[r²SCAN+rVV10] anti-K2NiF4-type Sr4Sb2O: density = 4.79 g/cc, energy relative to the most stable decomposition products = -78 meV/atom, cohesive energy = 4.16 eV per atom
[HSE06] nickel dioxide (NiO2) in Pnnm, #58: theoretical Eg^dir = 0.58 eV
[r2SCAN] Lu2ReAl in Fm-3m, #225: density = 11.70 g/cc, energy relative to the most stable decomposition products = 212 meV/atom, cohesive energy = 5.10 eV per atom, Fermi-level density of states = 0.49 per eV per atom
[r²SCAN+rVV10] Ba2SrI6 in Immm: density = 4.58 g/cc, cohesive energy = 3.68 eV per atom
[r²SCAN+D4] SbBr3 in Pnma: E_form = -0.66 eV per atom; vs experimental value: SbBr3 (orthorhombic): formation enthalpy = -259 kJ/mol
[r²SCAN+rVV10] BiPO4 in P3221: density = 5.60 g/cc, energy relative to the most stable decomposition products = 35 meV/atom, cohesive energy = 5.03 eV per atom; vs experimental value: density = 5.534 g/cm³ (ximengite, X-ray)
[r2SCAN] Zr2Nb2MoAl in C2/m, #12 (remark: the magnetic order is undecided): net magnetization = 0.14 μ_B/atom
[r²SCAN, of the electrons alone, at long wavelengths] Lu(BF4)F2 in P21/m: refractive index = 1.399, optical anisotropy Δn = 0.054
[r²SCAN+rVV10] Cs2LiSbS4 in I-42m: net magnetization = 0.00 μ_B/atom
[r2SCAN] Na2BaWO5 in Imm2, #44: density = 5.79 g/cc, cohesive energy = 5.40 eV per atom
[optB86b-vdW] BiSnBr in P3m1, #156: density = 5.82 g/cc
[r²SCAN+rVV10] Rb2PtTe2 in Immm, #71: volume = 34.3 Å3/atom